| Formula | System | Method | Remark | Shift of the centroid of the O K-edge absorption (relative to the same atom without the defect, mean over 33 sites) [eV] | Shift of the centroid of the O K-edge absorption (relative to the same atom without the defect, lowest of 33 sites) [eV] | Shift of the centroid of the O K-edge absorption (relative to the same atom without the defect, highest of 33 sites) [eV] | Scatter (1σ) of the shift of the centroid of the O K-edge absorption (over 33 sites) [eV] | Shift of the centroid of the O K-edge absorption (relative to the same atom without the defect, mean over the 4 sites where it's bonded to 1 Ga and 2 Zn) [eV] | Shift of the centroid of the O K-edge absorption (relative to the same atom without the defect, mean over the 3 sites where it's bonded to 1 Ga and 3 Zn) [eV] |
|---|---|---|---|---|---|---|---|---|---|
| amorphous InGaZnO4 of low density (5.24 g/cm³) | O atom (of those within 4 Å) whose 1s level changes most at an O vacancy (charge 0) | r2SCAN with a full core hole | such values missed their lab check; a learned potential made the glass; some sites aren't minima in HSE06; some sites include a lasting rearrangement of the glass | 0.06 | -0.27 | 0.50 | 0.20 | 0.09 | 0.03 |